DFT results

amorphous 1:3:6 indium-gallium-zinc oxide, Zn atom (bonded to 4 O; 3.37 Å from the defect) at interstitial H (charge +1; as a hydroxyl; nearest metals Ga at 2.4 Å, Zn at 2.4 Å, Zn at 2.6 Å, Ga at 3.2 Å and Zn at 3.4 Å)
functional: r2SCAN
remark: such values missed their lab check; a learned potential made the glass
⁶⁷Zn C_Q: 19.2 MHz
EFG asymmetry parameter η: 0.65

amorphous InGaZnO4 (a-InGaZnO4), Zn atom (neighbours O at 1.91, 1.97 and 2.03 Å; H at 1.67 Å; nearest metal Ga at 3.08 Å; 1.58 Å from the defect) at an O vacancy holding one H (charge -1; as H on metal; the missing O was bonded to 2 In, 1 Ga and 1 Zn; nearest metals Zn at 1.6 Å, Ga at 2.2 Å, In at 2.4 Å, Ga at 3.1 Å and In at 3.3 Å)
functional: LAK on r2SCAN geometries
remark: such values missed their lab check; a learned potential made the glass; metals trap two of the electrons, and in HSE06 such forms are almost never as stable as charge +1
⁶⁷Zn C_Q: 13.3 MHz
EFG asymmetry parameter η: 0.57

amorphous In-Zn mixed oxide with a molar In-to-Zn ratio of 1:2, Zn atom (neighbours O at 1.95, 2.03, 2.04 and 2.49 Å; H at 1.69 Å; nearest metal In at 2.89 Å; 1.69 Å from the defect) at interstitial H (charge -1; as H on metal; nearest metals Zn at 1.7 Å, Zn at 1.8 Å, In at 2.1 Å, Zn at 3.1 Å and Zn at 3.7 Å)
functional: HSE06 on r2SCAN geometries
remark: such values missed their lab check; a learned potential made the glass; usually not the lowest form at this charge
⁶⁷Zn C_Q: 19.3 MHz
EFG asymmetry parameter η: 0.37

amorphous Ga-Zn oxide (Ga:Zn = 1:2), Zn atom (bonded to 3 O; to 4 O without the defect; 2.01 Å from the defect) at an O vacancy (charge 0; the missing O was bonded to 1 Ga and 2 Zn; nearest metals Ga at 1.5 Å, Zn at 1.6 Å, Zn at 2.0 Å, Ga at 3.1 Å and Zn at 3.6 Å)
functional: LAK on r2SCAN geometries
remark: such values missed their lab check; a learned potential made the glass
⁶⁷Zn C_Q: 28.6 MHz

amorphous In-Zn mixed oxide with a molar In-to-Zn ratio of 1:1, Zn atom (bonded to 4 O at 1.92 to 2.03 Å) (the higher in coupling of 2 such), pristine structure from quench run 3
functional: LAK on r2SCAN geometries
remark: such values missed their lab check; a learned potential made the glass
⁶⁷Zn C_Q: 20.6 MHz

amorphous In-Zn mixed oxide with a molar In-to-Zn ratio of 1:3, Zn atom (bonded to 4 O; 3.72 Å from the defect) at an O vacancy holding one H (charge -1; as H on metal; the missing O was bonded to 1 In and 3 Zn; nearest metals Zn at 1.5 Å, Zn at 1.8 Å, In at 2.0 Å, Zn at 2.5 Å and Zn at 3.1 Å)
functional: r2SCAN
remark: such values missed their lab check; a learned potential made the glass; it may ionize in a larger cell; metals trap two of the electrons, and in HSE06 such forms are almost never as stable as charge +1
⁶⁷Zn C_Q: -12.3 MHz
EFG asymmetry parameter η: 0.80

amorphous In-Ga-Zn oxide (In:Ga:Zn = 1:1:2), Zn atom (bonded to 4 O; 1.97 Å from the defect) at an O vacancy (charge +2; the missing O was bonded to 2 In and 2 Zn; nearest metals Zn at 2.0 Å, In at 2.4 Å, In at 2.4 Å, Zn at 3.0 Å and Ga at 3.4 Å)
functional: HSE06 on r2SCAN geometries
remark: such values missed their lab check; a learned potential made the glass; includes a lasting rearrangement of the glass
⁶⁷Zn C_Q: 17.5 MHz

amorphous 2:1:1 indium-gallium-zinc oxide, Zn atom (bonded to 5 O; 3.24 Å from the defect) at interstitial H (charge -1; as H on metal; nearest metals Ga at 1.8 Å, In at 2.1 Å, Zn at 2.6 Å, Zn at 2.7 Å and In at 3.0 Å)
functional: HSE06 on r2SCAN geometries
remark: such values missed their lab check; a learned potential made the glass; usually not the lowest form at this charge
⁶⁷Zn C_Q: 12.2 MHz

amorphous 5:1:3 indium-gallium-zinc oxide, Zn atom (bonded to 4 O at 1.87 to 2.00 Å), pristine structure from quench run 2
functional: LAK on r2SCAN geometries
remark: such values missed their lab check; a learned potential made the glass
⁶⁷Zn C_Q: -22.3 MHz

amorphous In-Ga-Zn oxide (In:Ga:Zn = 1:3:2), Zn atom (bonded to 4 O; to 5 O without the defect; 2.53 Å from the defect) at an O vacancy (charge +2; the missing O was bonded to 2 In, 1 Ga and 1 Zn; nearest metals Ga at 2.1 Å, In at 2.3 Å, Zn at 2.5 Å, In at 2.7 Å and Ga at 3.6 Å)
functional: HSE06 on r2SCAN geometries
remark: such values missed their lab check; a learned potential made the glass; includes a lasting rearrangement of the glass
⁶⁷Zn C_Q: 30.8 MHz

amorphous 2:1:3 indium-gallium-zinc oxide, Zn atom (bonded to 4 O at 1.96 to 2.01 Å), pristine structure from quench run 1
functional: r2SCAN with semicore states
remark: such values missed their lab check; a learned potential made the glass
⁶⁷Zn C_Q: -11.1 MHz

amorphous 4:2:3 indium-gallium-zinc oxide, Zn atom (bonded to 4 O at 1.89 to 2.02 Å), pristine structure from quench run 6
functional: HSE06 on r2SCAN geometries
remark: such values missed their lab check; a learned potential made the glass
⁶⁷Zn C_Q: -13.4 MHz

amorphous In-Ga-Zn oxide (In:Ga:Zn = 3:1:1), Zn atom (bonded to 5 O; 3.14 Å from the defect) at an O vacancy holding one H (charge +1; as H on metal; the missing O was bonded to 2 In and 2 Zn; nearest metals Zn at 2.0 Å, In at 2.1 Å, In at 2.4 Å, Zn at 2.6 Å and Zn at 3.1 Å)
functional: LAK on r2SCAN geometries
remark: such values missed their lab check; a learned potential made the glass
⁶⁷Zn C_Q: -28.6 MHz

amorphous 1:1:4 indium-gallium-zinc oxide, Zn atom (bonded to 4 O at 1.92 to 2.08 Å), pristine structure from quench run 1
functional: HSE06 on r2SCAN geometries
remark: such values missed their lab check; a learned potential made the glass
⁶⁷Zn C_Q: 27.5 MHz

amorphous In-Ga-Zn oxide (In:Ga:Zn = 5:1:6), Zn atom (bonded to 5 O at 2.00 to 2.14 Å), defect-free, quenched sample 4
functional: r2SCAN
remark: such values missed their lab check; a learned potential made the glass
⁶⁷Zn C_Q: -12.4 MHz
EFG asymmetry parameter η: 0.47